## decomposition of *N2 to 2 *N over tetragonal MoSi2(112) with silicon termination
harmonic transition-state theory on RPBE//rev-vdW-DF2 results
remark: the surface itself rearranges
decadic logarithm of the forward rate coefficient in s⁻¹ at 200 °C: -7.6
decadic logarithm of the forward rate coefficient in s⁻¹ at 300 °C: -4.7
decadic logarithm of the forward rate coefficient in s⁻¹ at 400 °C: -2.7
log10(k_rev/s⁻¹) at 300 °C, per site at unit coverages: -10.5
log10 of the reactive uptake coefficient per gas-surface collision at T = 300 °C: -18.5